formula, system, theory, remark, result
interstitial O in amorphous In-Zn oxide (In:Zn = 2:1), "at a site where it rests at charge 0 as a peroxide ion, with O bonded to In at 2.17 Å, In at 2.18 Å, and O bonded to In at 2.14 Å, In at 2.26 Å", DD-PBE0, "a learned potential made the glass; not checked against measurements, and a related check on crystals missed; a single hole may be bound too weakly; one site in one model", charge-state transition level (0/-) under the CBM 0.49 eV; charge-state transition level (-/2-) under the CBM 1.27 eV; charge-state transition level (0/-) referenced to the VBM 2.14 eV; charge-state transition level (-/2-) referenced to the VBM 1.36 eV
Si0.5Ge0.5(100) 2×1 with a single Cl bonded to each dimer atom, "etch step (*Ge)(*Si)SiCl2 + HCl(g) → (*Si)SiCl3 + *GeH (HCl breaking the Si-Ge back bond; once the site has reacted with 1 Cl2), 1.22 nm^2 surface supercell", r²SCAN+rVV10, includes the strain of a crowded layer; one random arrangement of the alloy; other bonds change too, product-state length of the new Si-Cl bond 2.05 Å; product-state length of the new Ge-H bond 1.75 Å
4H-SiC, "magnesium substitutional on silicon, 4H polytype, charge 0, spin 1, on the quasi-cubic site of Si, about Cs symmetry, nucleus: Si with 4 C at 1.85 to 1.90 Å, 3.76 Å from the atom with the most spin, mean of 2 alike", r²SCAN on HSE06 geometries, -, Voronoi atomic spin population ρ 0.004 electrons
elementary step CH3NC(CH3)(O)NCH3* + O* → CH3NC(CH3)(O)NCH2* + OH* on Co(0001), -, optB88-vdW//rev-vdW-DF2, the same calculation in rev-vdW-DF2 missed its lab check, activation energy relative to the separately adsorbed reactants 1.35 eV
tetragonal (P42/nmc) ZrO2 with Ge on 3.12% of the cation sites and uncompensated vacancies on 1.56% of the O sites, "stress-free, one quasi-random Zr31GeO63 cell", HSE06 on r²SCAN+rVV10 geometries, not checked against measurements, computed energy gap (counting any defect levels) 3.9 eV
aqueous half-reaction [Ir(OH)2(H2O)4]²⁺ + H⁺ + e⁻ ⇌ [Ir(OH)(H2O)5]²⁺, -, r²SCAN-D4/SMD//B3LYP-D4 with no outer waters, the same calculation in ωB97M-V/SMD missed its lab check; the method's mean absolute error on like measurements is 0.26 V, standard redox potential (vs. SHE) 0.69 V
(01-12) InF3, "reaction InH2* + F* + H2(g) → InH3* + HF(g) at a top In atom (originally bonded to 6 F), 1.17 nm^2 surface supercell", RPBE//r²SCAN+rVV10, not checked against measurements; a state may be metastable, ligand-uptake reaction energy 0.73 eV
"Pt cluster of 6 atoms on the Si(111) surface, each top Si site bearing a single CH3", prior to any reaction with the substrate, HSE06+D3(BJ)//r²SCAN+rVV10, "the same calculation in r2SCAN+rVV10 missed its lab check; may include a change of the surface itself; a larger cell may hold a lower, longer shape; rests on an intact structure that is metastable against reacting with the surface; the program warned about an electronic state", energy of the heaped or upright form less the flat-lying form -1.16 eV
InGaZnO4 in the amorphous phase, "Ga atom (bonded to 5 O; to 4 O without the defect; 3.21 Å from the defect) at an O vacancy holding one H (charge -1; as H on metal; the missing O was bonded to 1 In, 1 Ga and 1 Zn; nearest metals In at 1.5 Å, Ga at 1.6 Å, Ga at 2.6 Å, Ga at 3.5 Å and Ga at 3.6 Å)", r2SCAN, "not checked against measurements; a learned potential made the glass; the structure isn't a minimum in HSE06; metals trap two of the electrons, and in HSE06 such forms are almost never as stable as charge +1; without the cell's charged background, about 0.2 eV higher per unit of positive charge; with the core hole its sign may differ", "Ga 1s binding energy shift without final-state effects, relative to the Ga average in the defect-free film -0.50 eV; Ga 1s BE shift (initial state only, same atom, defective minus pristine) -0.58 eV"
Rh(EtCp)(chd)/CH3OH thermal ALD process for Rh on Rh(111), "doses: 10 Pa for 2 s then 100 Pa for 10 s, with 5 s purges, chd: 1,3-cyclohexadiene", a mean-field microkinetic model on optB88-vdW//rev-vdW-DF2 (worse than guessing on published processes), "this model missed its lab check; the model has no sink for the precursor's carbon, so any that stays limits growth; no growth of Rh, with solid C favoured; that may be false, as this functional puts deposition too far uphill", net Rh deposition per ALD cycle at 100 °C 0.00 atoms/nm²; net Rh deposition per ALD cycle at 200 °C 0.00 atoms/nm²; net Rh deposition per ALD cycle at 300 °C 0.00 atoms/nm²; net Rh deposition per ALD cycle at 400 °C 0.00 atoms/nm²
gas-phase electron-impact dissociative ionization Si(SiH3)F3 + e⁻ → F⁺ + Si(SiH3)F2 + 2e⁻, -, PBE0-D3(BJ)//ωB97X-D3(BJ), not checked against measurements, reaction threshold energy from thermochemistry at 0 K 24.00 eV
N2O adsorbed on Ni(111), -, detailed balance with unit sticking on r²SCAN+rVV10//rev-vdW-DF2, the same calculation in rev-vdW-DF2 missed its lab check on binding energies, common logarithm of the desorption rate coefficient k_des in s⁻¹ at 200 °C 6.4; common logarithm of the desorption rate coefficient k_des in s⁻¹ at 300 °C 8.2; common logarithm of the desorption rate coefficient k_des in s⁻¹ at 400 °C 9.4
"ZB Al0.75Sc0.25N:Ca (Ca on 6.25% of cation sites, compensating V_N on 2.08% of N sites)", "0 GPa, Al33Sc12Ca3N47 quasirandom supercell, single configuration", r²SCAN+rVV10, not checked against measurements, unit-cell edge length a 4.535 Å
amorphous InGaO_x (In/Ga = 2/1), "O atom (bonded to 3 In and 1 Ga; 3.88 Å from the defect) at an O vacancy holding two H (charge +2; as one H on metal and a hydroxyl; the missing O was bonded to 4 In; nearest metals In at 2.1 Å, In at 2.2 Å, In at 2.3 Å, In at 2.6 Å and In at 3.6 Å)", LAK on r²SCAN geometries, such values missed their lab check; a learned potential made the glass, ¹⁷O quadrupole coupling constant (C_Q) 1.50 MHz
amorphous In-Ga-Zn-O (In:Ga:Zn = 1:1:4), "Ga atom (bonded to 4 O; 3.82 Å from the defect) at an O vacancy (charge 0; the missing O was bonded to 2 In and 2 Zn; nearest metals In at 1.8 Å, In at 2.2 Å, Zn at 2.4 Å, Zn at 3.0 Å and Zn at 3.4 Å)", r2SCAN, not checked against measurements; a learned potential made the glass; it may ionize in a larger cell; with the core hole its sign may differ, "Ga 1s binding energy shift without final-state effects, relative to the Ga average in the defect-free film -0.22 eV; Ga 1s BE shift (initial state only, same atom, defective minus pristine) -0.02 eV"
N_O defect in a-In-Zn-O (In/Zn = 1/2), mean of the values at the individual sites, HSE06, "a learned potential made the glass; not checked against measurements, and a related check on crystals missed; the RPA puts such levels lower in energy", charge-state transition level (+/-) under the CBM 0.49 eV